Q: What does HSE06 give for the (11-20) facet of AlIn2NP2 in No. 156 (3.8 Å film)?
A: The calculated smallest valence-to-conduction band gap at the same k-point is 2.840 eV.

Task: estimate the PBEsol+D3(BJ) result for a neutral Te vacancy (site 5 of 5) in a sheet of Bi3SbSeTe5 (20-atom cell) (remark: doubtful).
Answer: electron affinity (EA) 4.38 eV